Simulation summary

crystal & space group & theory & computed E$_g$ [eV] \\
\hline
CdAgRhH6 & F-43m & hybrid DFT (HSE06) & 3.00 \\